Simulation summary

According to GGA-PBEsol, monoclinic ordered Mg0.25Cd0.75Te0.25S0.5Se0.25 (space group Pm) has a directionally averaged hole effective mass (harmonic mean) of 0.362 m0, a polycrystalline shear modulus in the Voigt-Reuss-Hill approximation of 15.00 GPa, a Hill Young's modulus EH of 41.01 GPa, a maximum zone-centre vibrational frequency of the computational cell of 353.6 cm^-1, a mixing energy relative to MgCd3S3Se and MgCd3Te3Se in the Pm structure of 22.19 meV per atom and a νH of 0.367. According to BLYP+D3(BJ), rhombohedral ordered In0.8Al0.2P (space group R3m) has a directionally averaged hole effective mass (harmonic mean) of 0.182 m0. At the OFR2 level, triclinic Au2SbAsS4 (space group P1) shows a directionally averaged hole effective mass (harmonic mean) of 0.477 m0. According to r²SCAN, HgPbS (space group P3m1) has a directionally averaged hole effective mass (harmonic mean) of 0.618 m0. At the SOGGA level, chalcopyrite lithium gallium selenide shows a directionally averaged hole effective mass (harmonic mean) of 0.430 m0. According to LDA, monoclinic AsSeCl (space group P2_1/m) has a directionally averaged hole effective mass (harmonic mean) of 0.992 m0, a polycrystalline shear modulus in the Voigt-Reuss-Hill approximation of 16.16 GPa, a Hill Young's modulus EH of 41.15 GPa and a νH of 0.273. According to GGA-PBEsol, Sr4PbTe5 (space group I4/m) has a directionally averaged hole effective mass (harmonic mean) of 0.884 m0, a polycrystalline shear modulus in the Voigt-Reuss-Hill approximation of 21.44 GPa, a Hill Young's modulus EH of 53.98 GPa, an elastic constant C11 of 81.71 GPa and an elastic constant C12 of 19.65 GPa. According to N12, monoclinic In2Ti2O7 (space group C2/m) (remark: doubtful) has a directionally averaged hole effective mass (harmonic mean) of 1.553 m0. At the AM05 level, Mg2TiGeO6 (space group R3) shows a directionally averaged hole effective mass (harmonic mean) of 1.590 m0 and a mixing energy relative to MgTiO3 and MgGeO3 in the R-3 structure of 26.58 meV per atom. At the LDA level, rhombohedral CaSr2Br6 (space group R-3m) shows a directionally averaged hole effective mass (harmonic mean) of 0.813 m0. According to SCAN, cubic Ca6PtO8 (space group Fm-3m) has a directionally averaged hole effective mass (harmonic mean) of 2.062 m0. At the LDA level, orthorhombic ordered Al0.5Ga0.5As0.25Sb0.75 (space group Pmm2) (remark: doubtful: the gap is so narrow that the bands may be inverted) shows a directionally averaged hole effective mass (harmonic mean) of 0.111 m0. At the mTASK level, MgSc2Se4 (space group R-3m) shows a directionally averaged hole effective mass (harmonic mean) of 1.281 m0. At the r²SCAN level, monoclinic ordered Bi2Se0.5S1.5Te (space group Pm) shows a directionally averaged hole effective mass (harmonic mean) of 0.849 m0. At the GGA-PBEsol level, monoclinic lutetium pyrogermanate (space group C2/m) (remark: doubtful) shows a directionally averaged hole effective mass (harmonic mean) of 2.646 m0. At the mBJ level, Na2PtS2 (space group Immm) shows a directionally averaged hole effective mass (harmonic mean) of 1.512 m0. At the SG4 level, triclinic RbTlSiSe3 (space group P1) shows a directionally averaged hole effective mass (harmonic mean) of 1.349 m0. At the r²SCAN+rVV10 level, triclinic AuPbAsO4 (space group P-1) (remark: doubtful) shows a directionally averaged hole effective mass (harmonic mean) of 2.804 m0. According to r²SCAN, rhombohedral ordered Hg0.375Cd0.625S (space group R3m) has a directionally averaged hole effective mass (harmonic mean) of 0.239 m0. At the TASK level, rhombohedral LiIBr2 (space group R-3m) shows a directionally averaged hole effective mass (harmonic mean) of 1.159 m0. At the GGA-PBEsol level, cubic Na3AgI3Br (space group Pm-3m) (remark: doubtful) shows a directionally averaged hole effective mass (harmonic mean) of 0.428 m0. At the SCAN level, rhombohedral ordered Sc0.5Al0.5N (space group R-3m) shows a directionally averaged hole effective mass (harmonic mean) of 0.461 m0. According to r²SCAN+D4, rhombohedral ordered In0.8Al0.2As0.8Sb0.2 (space group R3m) (remark: doubtful: the gap is so narrow that the bands may be inverted) has a directionally averaged hole effective mass (harmonic mean) of 0.069 m0. According to HISS, orthorhombic ordered Mg1.5Zn0.5OS (space group Pmm2) (remark: doubtful) has a directionally averaged hole effective mass (harmonic mean) of 0.543 m0. At the GGA-PBEsol level, KAu2PSe4 (space group I222) shows a directionally averaged hole effective mass (harmonic mean) of 0.389 m0. At the PBEsol+D3(BJ) level, orthorhombic PbHgSTe (space group Pmm2) shows a directionally averaged hole effective mass (harmonic mean) of 0.788 m0. At the BEEF-vdW level, orthorhombic HRhS2 (space group Pmn2_1) shows a directionally averaged hole effective mass (harmonic mean) of 1.106 m0. According to GGA-PBEsol, trigonal CsRhSe2 (space group P-3m1) has a directionally averaged hole effective mass (harmonic mean) of 1.165 m0, a polycrystalline shear modulus in the Voigt-Reuss-Hill approximation of 30.73 GPa, a Hill Young's modulus EH of 78.49 GPa, an elastic constant C11 of 107.7 GPa and an elastic constant C12 of 39.20 GPa. According to vdW-DF3-opt1, orthorhombic ordered Al0.5Ga0.5OCl (space group Pmm2) (remark: doubtful) has a directionally averaged hole effective mass (harmonic mean) of 1.930 m0. At the GGA-PBEsol level, trigonal Ca2SrO3 (space group P-3m1) shows a directionally averaged hole effective mass (harmonic mean) of 0.812 m0, a polycrystalline shear modulus in the Voigt-Reuss-Hill approximation of 70.75 GPa, a Hill Young's modulus EH of 173.8 GPa, an elastic constant C11 of 196.6 GPa and an elastic constant C12 of 59.94 GPa. According to HSE, tetragonal Cs2HgGeSe4 (space group I-42m) has a directionally averaged hole effective mass (harmonic mean) of 0.793 m0. According to r²SCAN, orthorhombic antimony telluride (space group Fdd2) (remark: doubtful: the gap is so narrow that the bands may be inverted) has a directionally averaged hole effective mass (harmonic mean) of 0.147 m0. Measurements on Sb2Te3 (R-3m) find a hole mass of 0.34 m_e (300 K).